At the r²SCAN+rVV10 level, a surface Ru atom (bonded to H and 9 Ru, and to Si of the adsorbate; 1.1 Å below the adsorbate-free surface's top heavy atom; one of 3 alike) beside reacted trisilylamine (split into H4NSi3 (on O and Ru) and 5 × H (on Ru)) on Ru(0001), with a quarter layer of O in hcp hollows (2×2) (coverage 0.99 per nm²) (remark: other products may be lower) shows a bond distance R(Ru–H) of 1.68 Å, a length of the shortest ruthenium–ruthenium bond of 2.63 Å, a largest bonded Ru–Ru distance of 2.76 Å and a Ru–Si(ads) bond length of 2.50 Å. At the r²SCAN+rVV10 level, a Ru atom (in C12H15Ru; bonded to H and 7 C, and to Si of the surface) of reacted (benzene)(1,3-cyclohexadiene)ruthenium (turned into C12H15Ru (with H from the slab, on Si)) on hydrogen-passivated Si₀.₅Ge₀.₅(100)-2×1 surface (one H on each dimer atom) (surface coverage 0.82 nm⁻²) (remark: one random arrangement of the alloy; other products may be lower) shows a bond distance R(Ru–H) of 1.64 Å, a shortest Ru-C bond distance of 2.12 Å, a maximum Ru–C bond length of 2.57 Å, a Ru–Si(surf) bond length of 2.33 Å and a Δz above the uppermost heavy atom of the adsorbate-free surface of 2.3 Å. According to r²SCAN+rVV10, a surface Ru atom (bonded to H, 6 Al and 4 Ru, and to Si of the adsorbate; 0.1 Å above the adsorbate-free surface's top heavy atom; one of 2 alike) beside reacted SiH3Cl (split into SiH (on Ru), 2 × H (on Ru) and Cl (on Al and Ru)) on pristine RuAl(110) (surface coverage 1.00 nm⁻²) (remark: other products may be lower) has a bond distance R(Ru–H) of 1.76 Å, a shortest Ru-Al bond distance of 2.57 Å, a maximum Ru–Al bond length of 2.67 Å, a length of the shortest ruthenium–ruthenium bond of 2.94 Å, a largest bonded Ru–Ru distance of 3.06 Å and a Ru–Si(ads) bond length of 2.27 Å.